{"formula": "alpha-Rh2O3", "xc": "r²SCAN", "theoretical density [g cm⁻³]": 7.97, "energy above the lowest-energy combination of other phases [meV per atom]": 7, "cohesive energy [eV/atom]": 4.77, "measured": "density 8.09 g/cm³ (corundum type)"}
{"formula": "Ho2RuPt", "sg": "No. 123", "xc": "r²SCAN", "mean atomic volume [Å^3/atom]": 20}
{"formula": "SrNi3Zn2(10-10) surface", "sg": "No. 191", "xc": "r²SCAN", "ΔE‡_diss from NH3(g) (r²SCAN) [eV]": 0.00, "Ea(NH3* dissociation, r2SCAN) [eV]": 0.30, "transition-state energy ETS for dissociative adsorption of NH3 (r²SCAN) [eV]": -0.34, "adsorption energy of intact NH3 (r²SCAN) [eV]": -0.65, "r2SCAN energy of NH3 fragments coadsorbed on neighboring sites [eV]": -1.92}
{"formula": "Cu: the Cu(111) surface with 3 O and 3 H added, structure ca80a4", "xc": "PBEsol", "ΔE vs. initial structure [eV]": -3.44}
{"formula": "Au2Re3Se6", "sg": "No. 15", "case": "H interstitial (H_i)", "xc": "r2SCAN, against HSE06's band edges", "donor ionisation energy (EC − ED) [eV]": 0.35, "defect acceptor level above the valence band edge [eV]": 1.00, "distance of the deepest charge transition level from the closer band edge [eV]": 0.35}
{"formula": "Pb3TiO6", "sg": "R3", "xc": "r2SCAN+rVV10", "magnetization M [Bohr magnetons per atom]": 0.0}
{"formula": "K4FeCrO8", "sg": "No. 11", "xc": "r2SCAN+U", "computed band gap [eV]": 2.2}
{"formula": "InP: InP with 2 N added, and 2 In and 1 P removed, structure c0bc5c", "xc": "PBEsol", "ΔE vs. initial structure [eV]": 0.71}
{"formula": "HfHgB", "sg": "No. 164", "xc": "r²SCAN", "E_form [eV/atom]": -0.6}
{"formula": "V3Pt(111) surface", "sg": "No. 221", "xc": "GGA-PBE", "work function φ [eV]": 4.7}
{"formula": "CuZnAs", "sg": "No. 216", "xc": "GGA-PBE", "mean atomic volume [Å^3/atom]": 17}
{"formula": "Na2BaAgH5", "sg": "No. 140", "case": "ion: H, by: vacancy, directions: 1", "xc": "r2SCAN (on a learned potential's structures, which DFT didn't relax again where its forces were small, with any size correction from that potential's own relaxations)", "hydrogen vacancy migration energy [eV]": 0.25}